With rVV10, we obtain for bismuth replacing selenium (site 7 of 7) in Sn3TaSSe7 [Pm, no. 6] (14.3% Bi) (remark: doubtful: the average over energy may be far from the value at the Fermi level itself, and can even change the other way) an electronic density of states near the Fermi level (within about 0.4 eV) of 0.336 states/eV per atom. Calculations on Si substituting for Ga in Sc3Ga [Pm-3m] (25% Si) with LAK yield an electronic density of states near the Fermi level (within about 0.4 eV) of 1.326 states/eV per atom. Calculations on barium replacing strontium in Pd2PtSrAs [C2/m, no. 12] (1 in 6) with HSEsol yield an electronic density of states near the Fermi level (within about 0.4 eV) of 0.349 states/eV per atom. With HSE, we obtain for Ca3La3Pd4 [C2] an electronic density of states near the Fermi level (within about 0.4 eV) of 0.606 states/eV per atom. Calculations on L12 AlPt3 with r²SCAN yield an electronic density of states near the Fermi level (within about 0.4 eV) of 0.572 states/eV per atom, a Voigt–Reuss–Hill shear modulus of 101.2 GPa, a Young's modulus (Voigt–Reuss–Hill average) of 267.3 GPa, an elastic stiffness constant C11 of 350.4 GPa, an elastic stiffness constant C12 of 196.4 GPa and an elastic stiffness constant C44 of 121.6 GPa. Calculations on the neutral tellurium self-interstitial in Mo3TiS6Te2 [P1, no. 1] (24-atom cell) with r²SCAN (remark: doubtful: the cells may differ in a second way, such as a distortion that only some of them made, so their differences needn't come from the stated change) yield an electronic density of states near the Fermi level (within about 0.4 eV) of 0.336 states/eV per atom. With GGA-PBEsol, we obtain for a neutral boron vacancy in NbSc2B6 [P6/mmm, no. 191] (27-atom cell) an electronic density of states near the Fermi level (within about 0.4 eV) of 0.275 states/eV per atom. Calculations on Al2Mo2B7C [P1, no. 1] (middle pair) with r²SCAN+SOC yield an electronic density of states near the Fermi level (within about 0.4 eV) of 0.249 states/eV per atom. Calculations on MoCoPt14 [P4/mmm] with GGA-PBEsol yield an electronic density of states near the Fermi level (within about 0.4 eV) of 1.207 states/eV per atom, a spin polarization near the Fermi level of -10.13 % and a maximum site-projected spin moment of 2.079 μ_B. Calculations on a neutral carbon vacancy (site 3 of 3) in WVNb2C3 [R3m, no. 160] (28-atom cell) with N12 yield an electronic density of states near the Fermi level (within about 0.4 eV) of 0.621 states/eV per atom. With r²SCAN, we obtain for Ta substituting for Zr in ZrAgIn2 [P4/mmm] (1 in 8) an electronic density of states near the Fermi level (within about 0.4 eV) of 0.360 states/eV per atom. With optB88-vdW, we obtain for Pd10ScLaGe4 [C2/m, no. 12] an electronic density of states near the Fermi level (within about 0.4 eV) of 0.477 states/eV per atom. Calculations on Al2NbTi [P4/mmm, no. 123] with HSE yield an electronic density of states near the Fermi level (within about 0.4 eV) of 0.436 states/eV per atom. With HSE06+D3(BJ), we obtain for niobium replacing tantalum in VWTa2S8 [P-6m2, no. 187] (1 in 6) an electronic density of states near the Fermi level (within about 0.4 eV) of 0.155 states/eV per atom, a spin polarization near the Fermi level of -34.60 % and a maximum site-projected spin moment of 1.139 μ_B. With DFT-LDA, we obtain for Al3Cu2Pt3 [P4mm, no. 99] an electronic density of states near the Fermi level (within about 0.4 eV) of 0.369 states/eV per atom. With HSEsol, we obtain for niobium replacing tantalum in Ni3Ta [Pm-3n, no. 223] (1 in 8) an electronic density of states near the Fermi level (within about 0.4 eV) of 0.510 states/eV per atom. With BLYP, we obtain for Ga substituting for Cr in C15 NbCr2 [Fd-3m] (1 in 16) an electronic density of states near the Fermi level (within about 0.4 eV) of 1.043 states/eV per atom. Calculations on Pt3Pd3Fe2 [Fmmm, no. 69] with PBEsol+SOC (remark: not the ground state) yield an electronic density of states near the Fermi level (within about 0.4 eV) of 1.078 states/eV per atom, a maximum site-projected spin moment of 3.180 μ_B and a max. abs. orbital moment on a single atom of 0.077 μ_B. With HSE, we obtain for a neutral platinum antisite on the silver site (site 3 of 7) in Ag7Pt5 [Pm, no. 6] (36-atom cell) an electronic density of states near the Fermi level (within about 0.4 eV) of 0.353 states/eV per atom. Calculations on tin replacing gallium in Ga2Ru2Sc [P4/mbm, no. 127] (1 in 12) with optB88-vdW yield an electronic density of states near the Fermi level (within about 0.4 eV) of 0.444 states/eV per atom. With GGA-PBEsol, we obtain for In2RuMg [Cmcm, no. 63] an electronic density of states near the Fermi level (within about 0.4 eV) of 0.451 states/eV per atom. With WC, we obtain for hafnium replacing scandium in AlPt3Sc2 [R-3m, no. 166] (25% Hf) an electronic density of states near the Fermi level (within about 0.4 eV) of 0.615 states/eV per atom. Calculations on NiAs-type CoSb with r²SCAN yield an electronic density of states near the Fermi level (within about 0.4 eV) of 0.659 states/eV per atom. Calculations on A15 PdV3 with HSE12 yield an electronic density of states near the Fermi level (within about 0.4 eV) of 0.765 states/eV per atom. Calculations on gallium replacing germanium (site 1 of 3) in Co6HfGe4Si2 [P312, no. 149] (1 in 12) with DFT-LDA (remark: doubtful: the cells may differ in a second way, such as a distortion that only some of them made, so their differences needn't come from the stated change) yield an electronic density of states near the Fermi level (within about 0.4 eV) of 0.631 states/eV per atom. Calculations on a neutral copper antisite on the calcium site (next to 6 Au and 2 Cu) in CuAu5Ca6 [C2/m, no. 12] (36-atom cell) with HSE yield an electronic density of states near the Fermi level (within about 0.4 eV) of 0.509 states/eV per atom. Calculations on Sb substituting for Sn in La2SnGe2 [P4/mbm] (1 in 6) with rMS-RPBEl yield an electronic density of states near the Fermi level (within about 0.4 eV) of 0.454 states/eV per atom. With r²SCAN, we obtain for a neutral platinum antisite on the iridium site (next to 10 Ir and 2 Pt) in PtIr7 [Fm-3m, no. 225] (32-atom cell) an electronic density of states near the Fermi level (within about 0.4 eV) of 1.045 states/eV per atom. Calculations on W2TaB4 [Immm, no. 71] with r²SCAN yield an electronic density of states near the Fermi level (within about 0.4 eV) of 0.298 states/eV per atom. Calculations on lithium replacing aluminum (site 2 of 3) in Al5Mo [P6_322, no. 182] (2.5% Li) with v2-sregTM yield an electronic density of states near the Fermi level (within about 0.4 eV) of 0.230 states/eV per atom. Calculations on a neutral sulfur vacancy (next to 2 Mo and 1 V) in a sheet of VMoS4 (36-atom cell) with DFT-LDA yield an electronic density of states near the Fermi level (within about 0.4 eV) of 0.439 states/eV per atom. Calculations on a neutral platinum vacancy in Al3Pt2La [P6/mmm, no. 191] (36-atom cell) with rev-vdW-DF2 yield an electronic density of states near the Fermi level (within about 0.4 eV) of 0.502 states/eV per atom.